Task: estimate the ωB97M-V//ωB97X-D3(BJ) result for the gas-phase abstraction reaction of RhCl(CO)$_{2}$ with SiH$_{3}$ to give Rh(CO)$_{2}$ and SiH$_{3}$Cl.
Answer: Eckart tunneling factor at the highest transition state (100 °C) 1, Eckart tunneling factor at the highest transition state (200 °C) 1, Eckart tunneling factor at the highest transition state (300 °C) 1 and Eckart tunneling factor at the highest transition state (400 °C) 1

Q: What does ωB97M-V//ωB97X-D3(BJ) give for gaseous PCl(NHMe) (name: chloro(methylamido)phosphorus) (remark: not checked against measurements)?
A: The adiabatic ionization energy is 6.79 eV.